Task: estimate the HSE06 on r2SCAN geometries result for slip by 1/2[1-10] on (111) in AlAs [F-43m] (in the shuffle set, with 2×10²⁰ free holes per cm³) (remark: not checked against measurements).
Answer: γus (normal and lateral relaxation) 1112 mJ/m²